When the barium calcium zinc nitride BaCaZnN2 (space group Cmcm) is calculated with DFT-r2SCAN, the volume per atom is 19.5 Å³ per atom. When the (001) surface of ZrTiO4 (zirconium titanate) (space group P2/c) (d_slab = 5.1 Å) is calculated with DFT-HSE06, the ionisation energy is 6.89 eV. We ran optB88-vdW on V_As^{×} (next to 4 Al) in gallium aluminum arsenide GaAl3As4 (space group Amm2) (32-atom host supercell) (remark: doubtful) and found that its total spin magnetic moment of the cell is 0.443 μ_B and its max. atomic spin moment m_s is 0.036 μ_B. When Ge_Al (site 2 of 5) in gallium aluminum nitride GaAl5N6 (space group Cm) (substitution level 1/10) is calculated with SevenNet-l3i5 (machine-learned potential), the energy of substitution is 4.01 eV. When Ge_Al in gallium aluminum arsenide Ga3AlAs4 (space group Amm2) (substitution level 1/4) is calculated with DFT-r2SCAN, the calculated widest gap in the density of states around E_F is 0.592 eV and the calculated HOMO-LUMO gap is 0.000 eV. When Ga0.75Al0.25As (alloy, F-43m) is measured, the band gap is 1.81 eV (film, 300 K, direct, reflectivity). We ran DFT-r2SCAN on V_O^{×} (next to 1 Nb and 2 Ru) in ruthenium niobium oxide RuNbO4 (space group Cmmm) (24-atom host supercell) and found that its N(E) within ~0.4 eV of E_F is 0.480 states/eV per atom. When SnGeSi(001) surface (space group C2/m) (10.7 Å film with H-terminated surfaces) is calculated with DFT-PBEsol, the ionisation energy is 4.22 eV. When a sheet of WReS4 (space group C2/m) (2 layers) is calculated with DFT (LDA), the work function is 4.50 eV. When monoclinic indium monoselenide is calculated with PBE+D3(BJ), the volume per atom is 25.8 Å³ per atom. When HfZrSe4 (space group I-4m2) is calculated with DFT-HSE06 (remark: doubtful: the step to a band edge, which was taken from another method's bands, may not hold here), the calculated lowest direct bandgap is 0.666 eV. When the (100) surface of CaMnSi (space group P4/nmm) (3.9 Å film) is calculated with DFT-PBE, the N(E) within ~0.2 eV of E_F is 0.863 states/eV per atom, the electron spin polarization in an energy window around E_F is -15.00 % and the max. atomic spin moment m_s is 3.120 μ_B. When Cr_Pt^{×} in A15 Cr3Pt (32-atom host supercell) is calculated with DFT-PBEsol, the average outward relaxation of the first-neighbor shell around the defect is -0.077 Å and the maximum displacement of a host atom from its unrelaxed position is 0.083 Å. When the (110) surface of ScInN2 (space group P4/mmm) (6.9 Å film) is calculated with r²SCAN+D3(BJ)-ATM, the surface energy per unit area is 1.31 J/m². We ran DFT-PBEsol on a neutral Hf vacancy (site 3 of 4) in MgHf2Zr (space group Pmm2) (24-atom cell) and found that its N(E) within ~0.4 eV of E_F is 1.096 states/eV per atom. We ran DFT-PBEsol on MoSiC2(11-20) surface (space group P3m1) (d_slab = 7.7 Å) and found that its work function is 4.65 eV. We ran PBE+D3(BJ) on an isolated sheet of palladium aluminum iodide Pd5AlI2 (space group I4/mmm) (number of layers: 1) and found that its work function is 4.41 eV. When CSi3 (space group P3m1) is calculated with WC (remark: doubtful: it includes the strain energy of another functional's geometry), the ΔE_f is 0.29 eV per atom. We ran MACE-MPA-0 (machine-learned potential) on the tantalum vanadium carbide Ta2VC3 (space group P-3m1) and found that its Hill shear modulus is 199.1 GPa, its VRH-averaged elastic modulus E is 496.8 GPa, its elastic modulus C11 is 589.7 GPa, its elastic modulus C12 is 183.2 GPa, its elastic modulus C13 is 216.0 GPa and its elastic modulus C33 is 545.1 GPa. When Ag_Zn (next to 3 Se and 1 Te) in Zn2SeTe (space group P3m1) (substitution level 1/18) is calculated with PBEsol+D3, the calculated widest gap in the density of states around E_F is 0.867 eV and the calculated HOMO-LUMO gap is 0.000 eV. When undoped ZnSe0.5Te0.5 (alloy, F-43m) is measured, the band gap is 2.12 eV. We ran DFT-PBE on PbGeO4(010) surface (space group Cmmm) (d_slab = 3.4 Å) and found that its work function is 6.01 eV. When intermetallic MnFeCoNi(110) surface (space group Pmm2) (d_slab = 4.0 Å) is calculated with r²SCAN+rVV10, the total magnetic moment per atom is 2.35 μB/atom. We ran PET-OMat-S (machine-learned potential) on the yttrium aluminum gallium nitride YAl2GaN4 (space group P2/m) and found that its volume per atom is 10.4 Å³ per atom. We ran DFT-PBEsol on zinc-blende aluminum arsenide(110) surface (space group F-43m) (d_slab = 6.0 Å) and found that its CBM depth below vacuum is 5.15 eV. Experiment gives AlAs (F-43m) an electron affinity of 3.5 eV (300 K). When Sr4Al2TaNbO12 (space group I4/mmm) is calculated with DFT-r2SCAN, the volume per atom is 12.1 Å³ per atom.